Simulation summary

Task: estimate the MACE-MPA-0 (machine-learned potential) result for marcasite-type FeSe2.
Answer: lowest optical phonon frequency at Γ (imaginary shown as negative) 113.1 cm^-1

Q: What does DSH give for NaLi2CrF6 (R-3)?
A: The highest spin moment of any atom is 2.921 μB.